Simulation summary

We ran r2SCAN meta-GGA on cubic Be4TeO7 (F-43m) (at 600 K) and found that its frequency below which phonons contribute 50% of κL is 133 cm⁻¹ and its frequency below which phonons contribute 90% of κL is 449 cm⁻¹.
We ran r2SCAN meta-GGA on triclinic Gd3AlCrS7 (P1) (at 300 K) and found that its frequency below which phonons contribute 50% of κL is 35 cm⁻¹ and its frequency below which phonons contribute 90% of κL is 75 cm⁻¹.
We ran r2SCAN+U on triclinic Ca3CoRhO6 (P-1) (at 300 K) and found that its frequency below which phonons contribute 50% of κL is 67 cm⁻¹ and its frequency below which phonons contribute 90% of κL is 260 cm⁻¹.
When triclinic ordered TiGe0.125Si0.875 (P-1) (at 600 K) is calculated with r2SCAN meta-GGA, the frequency below which phonons contribute 50% of κL is 88 cm⁻¹ and the frequency below which phonons contribute 90% of κL is 204 cm⁻¹.
When orthorhombic ZnInRhO4 (Imma) (at 600 K) is calculated with r2SCAN meta-GGA, the frequency below which phonons contribute 50% of κL is 57 cm⁻¹ and the frequency below which phonons contribute 90% of κL is 180 cm⁻¹.
When cubic Ba4SiP4 (P-43n) (at 300 K) is calculated with r2SCAN+rVV10, the frequency below which phonons contribute 50% of κL is 29 cm⁻¹ and the frequency below which phonons contribute 90% of κL is 47 cm⁻¹.
When ZrPdSn (F-43m) (at 600 K) is calculated with r2SCAN meta-GGA, the frequency below which phonons contribute 50% of κL is 74 cm⁻¹ and the frequency below which phonons contribute 90% of κL is 151 cm⁻¹.
We ran r2SCAN meta-GGA on hexagonal Ce3AgSiS7 (P6_3) (at 300 K) and found that its frequency below which phonons contribute 50% of κL is 42 cm⁻¹ and its frequency below which phonons contribute 90% of κL is 95 cm⁻¹.
When hexagonal SrScSi4N7 (P6_3mc) (at 300 K) is calculated with r2SCAN meta-GGA, the frequency below which phonons contribute 50% of κL is 88 cm⁻¹ and the frequency below which phonons contribute 90% of κL is 324 cm⁻¹.
We ran r2SCAN+U on orthorhombic Ba2Mn2O5 (Pbam) (at 600 K) and found that its frequency below which phonons contribute 50% of κL is 63 cm⁻¹ and its frequency below which phonons contribute 90% of κL is 242 cm⁻¹.
We ran r2SCAN meta-GGA on BaPt(BO3)2 (R-3) (at 300 K) and found that its frequency below which phonons contribute 50% of κL is 55 cm⁻¹ and its frequency below which phonons contribute 90% of κL is 146 cm⁻¹.
We ran r2SCAN+U on tetragonal CoMnCrO4 (P4_122) (at 600 K) and found that its frequency below which phonons contribute 50% of κL is 84 cm⁻¹ and its frequency below which phonons contribute 90% of κL is 253 cm⁻¹.
We ran r2SCAN meta-GGA on rhombohedral NaTbS2 (R-3m) (at 300 K) and found that its frequency below which phonons contribute 50% of κL is 67 cm⁻¹ and its frequency below which phonons contribute 90% of κL is 130 cm⁻¹.
We ran r2SCAN+rVV10 on hexagonal ordered MoTe0.5Se1.5 (P-6m2) (at 600 K) and found that its frequency below which phonons contribute 50% of κL is 65 cm⁻¹ and its frequency below which phonons contribute 90% of κL is 120 cm⁻¹.
When ZnGa2TeSe3 (P1) (at 300 K) is calculated with r2SCAN+rVV10, the frequency below which phonons contribute 50% of κL is 39 cm⁻¹ and the frequency below which phonons contribute 90% of κL is 72 cm⁻¹.
We ran r2SCAN+U on tetragonal CuCrSbO6 (P4_2nm) (at 600 K) and found that its frequency below which phonons contribute 50% of κL is 93 cm⁻¹ and its frequency below which phonons contribute 90% of κL is 242 cm⁻¹.